[hybrid DFT (HSE06)] In2AlCu3Y3 (space group Amm2, #38) (remark: doubtful: it includes the strain energy of another functional's geometry): formation energy = -0.51 eV per atom
[rVV10] BiSb3Se4Cl4 (space group Cm, #8): formation energy = -0.64 eV per atom
[DFT (r2SCAN)] Mo2TiHf5C4N4 (space group C2, #5): formation energy = -1.27 eV per atom
[vdW-DF-cx] Y4SiSbTe2 (space group P2/m, #10): formation energy = -1.32 eV per atom
[hybrid DFT (HSE06)] GaInS2 (space group P21/m, #11): formation energy = -0.59 eV per atom
[DFT (r2SCAN)] HgCu2GeSTe3 (space group Cm, #8): formation energy = -0.19 eV per atom
[DFT (r2SCAN)] CuTi6TeSe (space group P-6, #174): formation energy = -0.52 eV per atom
[DFT (r2SCAN)] NbVAl2 (space group P4/mmm): formation energy = -0.32 eV per atom
[DFT (PBEsol)] AlGa2CoIr2Ti3 (space group Amm2, #38): formation energy = -0.75 eV per atom
[PET-OMat-S (machine-learned potential)] GaCoRuZr (space group F-43m, #216): formation energy = -0.50 eV per atom
[rVV10] Hf2Ti2VSe10 (space group C2/m), sheet, 1 layer: formation energy = -0.95 eV per atom
[MACE-MPA-0+D3(BJ) (machine-learned potential)] BaCuBiSe3 (space group P21/m): formation energy = -0.91 eV per atom
[AM05] Sn5Si3Ge2 (space group Cm, #8) (remark: doubtful: it includes the strain energy of another functional's geometry): formation energy = 0.11 eV per atom
[DFT (PBEsol)] HgZn3Cd2S5Te (space group P1, #1): formation energy = -0.58 eV per atom
[rVV10] NbZr2Te6 (space group C2/m, #12), 2D form, 1 ML: formation energy = -0.53 eV per atom
[hybrid DFT (HSE06)] Co3W2 (space group Fdd2, #43) (remark: doubtful: it includes the strain energy of another functional's geometry): formation energy = 0.61 eV per atom
[BEEF-vdW] Al2Cu3Pd4 (space group P-3m1, #164) (remark: doubtful: it includes the strain energy of another functional's geometry): formation energy = -0.50 eV per atom
[DFT (PBEsol)] Ta2AlScO8 (space group P1, #1): formation energy = -3.12 eV per atom
[SG4] Ta2MoZnGa (space group Pmc21): formation energy = -0.12 eV per atom
[DFT (PBEsol)] AlBAs2 (space group R3m, #160): formation energy = -0.02 eV per atom
[DFT (LDA)] Pt3CuAl6 (space group P3m1) (remark: doubtful: it includes the strain energy of another functional's geometry): formation energy = -0.83 eV per atom
[DFT (LDA)] Pd2Pt12MoV (space group I4/mmm, #139) (remark: doubtful: it includes the strain energy of another functional's geometry): formation energy = -0.24 eV per atom
[rev-vdW-DF2] TiZrHf4S2Se10 (space group P1, #1): formation energy = -1.37 eV per atom
[DFT (PBEsol)] AuLiH2 (space group R-3m, #166): formation energy = -0.27 eV per atom